Simulation summary

formula  space group  theory  result  experiment
Mo2SnO5  Cc, no. 9  r²SCAN+rVV10  density ρ 6.01 g/cm³; ΔE vs. competing phases 165 meV per atom; cohesive energy Ec 5.53 eV per atom; electronic density of states at the Fermi level N(EF) 0.08 per eV per atom  -
TiGaSc2O6  Pbcm, no. 57  r²SCAN+U  density ρ 4.67 g/cm³; ΔE vs. competing phases 34 meV per atom  -
Mn5FeGe3  P63/mcm  r2SCAN  density ρ 7.32 g/cm³; ΔE vs. competing phases 69 meV per atom; cohesive energy Ec 3.71 eV per atom; electronic density of states at the Fermi level N(EF) 0.59 per eV per atom  -
Ag2HfTiO5  P-1  r2SCAN  density ρ 7.18 g/cm³; ΔE vs. competing phases 24 meV per atom; cohesive energy Ec 5.84 eV per atom  -
TiRu3B2  Pnma  r2SCAN  density ρ 9.23 g/cm³; ΔE vs. competing phases 40 meV per atom; cohesive energy Ec 6.51 eV per atom; electronic density of states at the Fermi level N(EF) 0.52 per eV per atom  -
CrSr2F6  P4/mbm, no. 127  r²SCAN+U  density ρ 3.70 g/cm³; ΔE vs. competing phases 149 meV per atom  -
Zn3TeS2  P31  r²SCAN+rVV10  density ρ 4.88 g/cm³; ΔE vs. competing phases 43 meV per atom; cohesive energy Ec 3.05 eV per atom  -
WPt2O5  I41/a, no. 88  r2SCAN  density ρ 9.93 g/cm³; ΔE vs. competing phases 272 meV per atom; cohesive energy Ec 5.33 eV per atom  -
RuFeCo2S5  I-4m2, no. 119  r²SCAN+rVV10  density ρ 5.07 g/cm³; ΔE vs. competing phases 106 meV per atom; cohesive energy Ec 4.60 eV per atom; electronic density of states at the Fermi level N(EF) 0.23 per eV per atom  -
Zn2Lu2O5  R-3m, no. 166  r2SCAN  density ρ 8.06 g/cm³; ΔE vs. competing phases 199 meV per atom; cohesive energy Ec 5.54 eV per atom  -
Ag2InSbO6  P-1  r²SCAN+rVV10  density ρ 7.07 g/cm³; ΔE vs. competing phases 50 meV per atom; cohesive energy Ec 3.99 eV per atom; electronic density of states at the Fermi level N(EF) 0.08 per eV per atom  -
Nb2Na2Sb2O  I4/mmm, no. 139  r2SCAN  density ρ 5.47 g/cm³; ΔE vs. competing phases 92 meV per atom; cohesive energy Ec 4.20 eV per atom; electronic density of states at the Fermi level N(EF) 0.41 per eV per atom  -
WHfO5  Cc, no. 9  r²SCAN+rVV10  density ρ 8.75 g/cm³; ΔE vs. competing phases 50 meV per atom; cohesive energy Ec 7.13 eV per atom  -
HoCCl6  P-1, no. 2  r²SCAN+rVV10  density ρ 3.43 g/cm³; ΔE vs. competing phases 12 meV per atom  -
CoMnB  Pnma, no. 62  r2SCAN  density ρ 7.24 g/cm³; ΔE vs. competing phases 56 meV per atom; cohesive energy Ec 5.04 eV per atom; electronic density of states at the Fermi level N(EF) 0.48 per eV per atom  -
Mo2O3  P4/mbm, no. 127  r2SCAN  density ρ 5.95 g/cm³; cohesive energy Ec 5.72 eV per atom; electronic density of states at the Fermi level N(EF) 0.159 per eV per atom  -
NiMo5P2  I4/mcm, no. 140  r²SCAN+rVV10  density ρ 9.03 g/cm³; ΔE vs. competing phases 159 meV per atom; cohesive energy Ec 5.50 eV per atom; electronic density of states at the Fermi level N(EF) 0.61 per eV per atom  -
Mo2AlFeNa2O10  P-6m2, no. 187  r2SCAN  density ρ 3.81 g/cm³; ΔE vs. competing phases 82 meV per atom; cohesive energy Ec 5.34 eV per atom  -
PtScSi  Pnma, no. 62  revTPSS  density ρ 9.10 g/cm³; electronic density of states at the Fermi level N(EF) 0.38 per eV per atom  -
ScAg8K5F32  P422, no. 89  r2SCAN  density ρ 3.94 g/cm³; ΔE vs. competing phases 14 meV per atom; cohesive energy Ec 3.21 eV per atom  -
Ti3N  P-31c, no. 163  r2SCAN  density ρ 4.75 g/cm³; ΔE vs. competing phases 37 meV per atom; cohesive energy Ec 5.77 eV per atom; electronic density of states at the Fermi level N(EF) 0.65 per eV per atom  -
Mo3SnSiN5  P-1, no. 2  r²SCAN+rVV10  density ρ 7.12 g/cm³; ΔE vs. competing phases 78 meV per atom; cohesive energy Ec 5.72 eV per atom; electronic density of states at the Fermi level N(EF) 0.21 per eV per atom  -
Al12V3Ta  P42/mnm, no. 136  PBEsol  density ρ 4.64 g/cm³; ΔE vs. competing phases 3 meV per atom; electronic density of states at the Fermi level N(EF) 0.20 per eV per atom  -
Fe2MoO6  Cmc21  r²SCAN+U  density ρ 3.78 g/cm³; ΔE vs. competing phases 108 meV per atom  -
RuO2H  Pmn21, no. 31  r2SCAN  density ρ 6.65 g/cm³; ΔE vs. competing phases 68 meV per atom; cohesive energy Ec 4.57 eV per atom; electronic density of states at the Fermi level N(EF) 0.27 per eV per atom  -
SnIr2O7  P42/mmc  r²SCAN+rVV10  density ρ 7.83 g/cm³; ΔE vs. competing phases 272 meV per atom; cohesive energy Ec 4.77 eV per atom; electronic density of states at the Fermi level N(EF) 0.30 per eV per atom  -
TeO3  Fddd, no. 70  r2SCAN  density ρ 5.20 g/cm³; ΔE vs. competing phases 53 meV per atom; cohesive energy Ec 3.58 eV per atom  TeO3 (amorphous, α): density 5.075 g/cm³ (289 K)
Fe3LaSrO7  P21, no. 4  r²SCAN+U  density ρ 4.75 g/cm³; ΔE vs. competing phases 42 meV per atom  -
CaK2Te2  Ibam, no. 72  r²SCAN+rVV10  density ρ 2.95 g/cm³; ΔE vs. competing phases 87 meV per atom; cohesive energy Ec 3.22 eV per atom  -
SnZrS4  P3m1, no. 156  r²SCAN+rVV10  density ρ 4.05 g/cm³; ΔE vs. competing phases 2 meV per atom; cohesive energy Ec 4.78 eV per atom  -
Mo2Zr2Si  P21/m, no. 11  r2SCAN  density ρ 7.55 g/cm³; ΔE vs. competing phases 78 meV per atom; cohesive energy Ec 5.91 eV per atom; electronic density of states at the Fermi level N(EF) 0.57 per eV per atom  -
MgB2C2  Pnnm, no. 58  r2SCAN  density ρ 2.53 g/cm³; ΔE vs. competing phases -113 meV per atom; cohesive energy Ec 6.09 eV per atom  -